crystal, symmetry, functional, bulk modulus [GPa]
NiSi3P4, I-42m, r2SCAN+rVV10, 118
Sc₄AsSe₃, I4/mmm, r²SCAN, 88
AgMg2AlTe4, I-4, r²SCAN, 42
Sn₂AlZr₅, I4/mcm, GGA-PBEsol, 115
SnNi₂Y₂, Immm, r2SCAN+rVV10, 100
Ca4Cu3Ga, Pmm2, r2SCAN+rVV10, 40
HfS₂Br₂, C2/m, r2SCAN+D4, 21
RhScGe, Pnma, r²SCAN, 147